r2SCAN+rVV10 run on PbYCuS3 (Cmcm) finished: formation energy from the elements = -1.32 eV per atom
r2SCAN+rVV10 run on K3Na2I5 (Immm) finished: formation energy from the elements = -1.59 eV per atom